Calculations on an Au-on-Pt substitution (site 3 of 3) in Pt₃SnSeS₇ (Cm, No. 8) (Au doping level: 16.7%) with r2SCAN+D3(BJ) (remark: doubtful) yield a total magnetic moment per cell of 0.500 μB and a highest spin magnetic moment among all atomic sites of 0.122 μB.

With PET-MAD-S 1.6 (machine-learned potential), we obtain for Zr₅Ge₃N (P6₃/mcm, No. 193) an elastic tensor component C44 of 68.57 GPa and a Poisson's ratio (Voigt–Reuss–Hill average) of 0.250.

Calculations on a neutral Al vacancy (site 2 of 3) in IrRh4Al5 (P4/mmm) (40-atom cell) with r2SCAN+SOC yield a density of states N(E) averaged over approximately EF ± 0.4 eV of 0.193 states/eV per atom.

Calculations on Hf₂CSe MAX phase (112̄0) (t_film = 5.1 Å) with DFT (r2SCAN) yield a mean nearest-neighbour distance of 2.339 Å, a film thickness measured between the outermost atomic centers of 4.188 Å and a minimum interatomic distance of 2.172 Å.

Calculations on a neutral missing Lu atom in LuF₃ (lutetium fluoride) (Pm3̄m, No. 221) (simulation box of 32 atoms) with DFT (r2SCAN) yield a total magnetic moment per cell of 3 μB and a highest spin magnetic moment among all atomic sites of 0.472 μB.

Calculations on Fe₃Pt₂Ni (110) (P4/mmm, No. 123) (t_film = 7.5 Å) with DFT-PBEsol yield a workfunction of 4.99 eV.

With PET-OMAD-S (machine-learned potential), we obtain for LaRu₂Sb₂ (Fmmm, No. 69) a volume of 21.4 Å^3/atom.

With DFT (r2SCAN), we obtain for a neutral missing Ga atom in Ca₂Pt₂GaSn₃ (Cm, No. 8) (simulation box of 32 atoms) a density of states N(E) averaged over approximately EF ± 0.4 eV of 0.327 states/eV per atom.

Calculations on a slab cut parallel to the (010) plane of Ag₂Cu₂TeO₆ (approximately 9 Å thick, indexed in the ordered unit cell, with Co on the outermost Cu sites) with DFT-PBEsol yield a calculated band gap of 0.19 eV.

Calculations on U₂Pt₂In (P4₂/mnm, No. 136) with DFT-PBEsol yield a volume of 20.5 Å^3/atom.

With GAM, we obtain for Zn substituting for Mn in Hf2MnFeIr2Al2 (P-4m2) (1 in 4) (remark: doubtful: it includes the strain energy of another functional's geometry) a substitutional energy of 0.04 eV.

With MACE-MPA-0 (machine-learned potential), we obtain for CuAgAl₂O₄ (P2/m, No. 10) an energy of mixing ΔE_mix (reference states: CuAlO₂ and AgAlO₂, both in space group R3̄m) of 19.83 meV atom⁻¹.